With r²SCAN+rVV10, we obtain for a single Co adatom on two layers of pseudomorphic Ti on Ta(110) (remark: this method missed its lab check on metal adatoms; functionals disagree on its spin; the added element's arrangement is assumed) a ΔE_ads from the free atom (negative = exothermic) of -4.446 eV. Calculations on one Ga atom adsorbed on θ-TaN(0001) with NH occupying every site of the next N layer with r²SCAN+rVV10 (remark: this method missed its lab check on metal adatoms; the program warned about an electronic state; the slab's magnetism may be an artefact; an idealized termination) yield a ΔE_ads from the free atom (negative = exothermic) of -2.593 eV. Calculations on a Hf adatom on Mo(211) with r²SCAN+rVV10 (remark: this method missed its lab check on metal adatoms; the slab's magnetism may be an artefact) yield a ΔE_ads from the free atom (negative = exothermic) of -6.876 eV. Calculations on a Bi adatom on W(110) with r²SCAN+rVV10 (remark: this method missed its lab check on metal adatoms) yield a ΔE_ads from the free atom (negative = exothermic) of -4.539 eV. Calculations on a Pt adatom on Al(100) with PBEsol (remark: the same calculation in r2SCAN+rVV10 missed its lab check on metal adatoms; the adatom is partly embedded, or the surface buckles under it) yield a ΔE_ads from the free atom (negative = exothermic) of -8.254 eV. With rev-vdW-DF2, we obtain for a single Au adatom on monolayer WS2 under 3% of biaxial tension (remark: the same calculation in r2SCAN+rVV10 missed its lab check on metal adatoms) a ΔE_ads from the free atom (negative = exothermic) of -0.839 eV. With rev-vdW-DF2, we obtain for an individual germanium adatom on the surface of monolayer 1T-ZrS2 (remark: not checked against measurements) a ΔE_ads from the free atom (negative = exothermic) of -2.860 eV. With r²SCAN+rVV10, we obtain for an isolated Pt adatom on Cu(110) under 3% biaxial tensile strain (remark: this method missed its lab check on metal adatoms; the adatom is metastable, as it's lower once it enters or rearranges the surface) a ΔE_ads from the free atom (negative = exothermic) of -5.842 eV.